Simulation summary

Q: What does HSEsol give for MoSn2Se6 [C2/m] (remark: not the ground state)?
A: The calculated electronic band gap is 0.00 eV.